Crystal & Symmetry & System & Method & Atomic volume [Å³/atom] \\
\hline
AlVO$_{4}$ & I$\bar{4}$m2, no. 119 & +0.5% biaxial strain in the (100) plane & PBE & 10.5 \\